BaCaZn (110) surface in No. 129, 8.1 Å film
functional: DFT-PBEsol
surface energy per unit area: 0.50 J/m2

strontium orthogermanate (Sr2GeO4) in No. 70, (010) facet, 5.2 Å film
functional: DFT-r2SCAN
surface energy per unit area: 0.66 J/m2

WCo2Pt in I-4m2, (100) surface, 5.5 Å film
functional: DFT (LDA)
remark: doubtful: it includes the strain energy of another functional's geometry
surface energy per unit area: 3.57 J/m2

Pd2NiAu (10-10) surface in No. 166, 7.9 Å film
functional: DFT-r2SCAN
surface energy per unit area: 1.55 J/m2

Tl5BiTe4 (010) surface in No. 12, 9.0 Å film
functional: DFT-PBEsol
surface energy per unit area: 0.27 J/m2

Ag2Cu3 (10-11) surface in No. 166, 9.4 Å film
functional: DFT-r2SCAN
surface energy per unit area: 1.13 J/m2

Pb3SSe2 (11-20) surface in No. 164, 8.5 Å film
functional: LAK
remark: doubtful: it includes the strain energy of another functional's geometry
surface energy per unit area: 0.23 J/m2

MnFe3Ni in I4mm, (110) surface, 9.8 Å film
functional: DFT-PBEsol
remark: doubtful
surface energy per unit area: 2.55 J/m2